First-principles data

Compound	Space group	System	Theory	Remark	Result	expt.
Zn4CdMgS6	#146	neutral vacant S site (Va_{S}) (next to 1 Cd, 1 Mg and 2 Zn), 48-atom cell, from the pure elements	DFT-r2SCAN	-	E_f 3.35 eV	-
GaPtSi	#129	neutral Pt-on-Si antisite defect (Pt_{Si}), 24-atom cell	DFT-r2SCAN	-	DOS near EF (about ±0.4 eV) 0.347 states/eV per atom	-
In2B5N7	#8	Cd substituting for In (Cd_{In}) (site 2 of 2), 25% Cd	AM05	doubtful: the cells may differ in a second way, such as a distortion that only some of them made, so their differences needn't come from the stated change	computed largest energy gap near the Fermi level 0.783 eV	-
GaZnTiHf	#119	(100) face, 8.2 Å film	DFT-PBEsol	-	specific surface energy 1.83 J m-2	-
SnCl2	#12	-	DFT-HSE06	-	computed largest energy gap near the Fermi level 2.922 eV; computed HOMO-LUMO gap 2.922 eV	SnCl2 (Pnma): band gap 3.9 eV
Co5GeSi4	#83	(110) face, 13.6 Å film	DFT-PBEsol	-	specific surface energy 1.27 J m-2	-
SmCo2B2	I4/mmm	-	HSE12	-	net magnetic moment μ 1.05 μB/atom	-
Ni4Pt4Co	#139	(100) face, 15.8 Å film	DFT-HSE06	-	DOS near EF (about ±0.2 eV) 0.294 states/eV per atom; spin polarisation near the Fermi level -21.63 %; largest local magnetic moment (spin contribution) 2.456 μ_B	-